HSE06 on r²SCAN geometries gives an In atom (bonded to 5 O at 2.09 to 2.24 Å) in am-InGaZnO4 (defect-free quenched configuration #2) (remark: such values missed their lab check, which had only other elements; a learned potential made the glass) a quadrupole coupling C_Q of ¹¹⁵In of -199 MHz.